DFT results

Calculations on tetragonal NbRuCo₃Cu₃ [P4̄m2, tetragonal] with SevenNet-l3i5 (machine-learned potential) yield a Hill-averaged shear modulus G_H of 46.66 GPa, a VRH Young's modulus of 129.8 GPa, a C11 of 252.1 GPa, a C12 of 186.8 GPa, a C13 of 174.7 GPa and a C33 of 218.9 GPa.